DFT results

## clean (0001) surface of ruthenium versus AlN(0001) with 3/4 ML of NH2 and 1/4 ML of NH3 bound atop the surface Al atoms, initial uptake of bis(ethylcyclopentadienyl)ruthenium after the inhibitor (dimethylamino)trimethylsilane (100 Pa; a layer with a one-molecule gap in each cell wherever it stays), precursor partial pressure 10 Pa
transition-state theory on r2SCAN+rVV10 (no better than guessing on published processes) results
remark: this method missed its lab check on sticking probabilities; first steps on ideal surfaces, not a film's selectivity; this approach missed its lab check on selectivity; uptake on AlN may be too low; uptake on Ru(0001) may be too high
log10 of the uptake selectivity for Ru(0001) over AlN (ratio of rates) at 150 °C: 36.6
log10 of the uptake selectivity for Ru(0001) over AlN (ratio of rates) at 250 °C: 30.5
log10 of the uptake selectivity for Ru(0001) over AlN (ratio of rates) at 350 °C: 26.3